DFT results

According to HSE06-D3(BJ)//r2SCAN+rVV10 with a ωB97M-V cluster correction, the reaction O-WCl4* + H2O + H2O → O-WCl3(OH)* + HCl + H2O (co-reactant's ligand exchange; following O-H* + WCl5 → O-WCl4* + HCl; the grafted W is bonded to one O and one OH of the surface) on α-cristobalite SiO$_{2}$(101) with 4.9 single Si-OH groups per nm² (1.63 nm² supercell) (remark: r2SCAN+rVV10 missed its lab check on barriers; a higher saddle may lie on the way; a lower path may exist; the saddle may be that of another motion) has an activation barrier relative to the adsorbed state of 1.35 eV, a transition state energy with respect to the isolated reactants of -0.72 eV, an E$_{b}$,rev from an intermediate state of 0.99 eV and an overall activation energy, largest rise from any state to a later one, with desorption included of 2.15 eV.
According to r2SCAN+rVV10, the reaction Si3H8(g) → Si3H7* + H* (dissociative adsorption) at two bonded surface atoms (bare Ge and bare Ge) on otherwise H-terminated Ge(110) (1.36 nm² supercell) (remark: this method missed its lab check on barriers; a lower path may exist) has an activation barrier relative to the adsorbed state of 0.82 eV, a transition state energy with respect to the isolated reactants of 0.32 eV, a reverse barrier of 2.12 eV and a ΔE‡_overall, largest rise from any state to a subsequent one of 0.82 eV.